Computed values

monoclinic HfO2 (P21/c, no. 14), substitutional Mn on the Hf site (Mn_Hf), spin state with total moment 4 μB for defect charge -1 and 5 μB for defect charge -2 / DD-r2SCAN (remark: such barriers missed their lab check, and real ones can be far lower) / classical activation energy for electron capture at charge -1, from the CC diagram 0.51 eV / Marcus barrier for electron capture in charge state -1 0.59 eV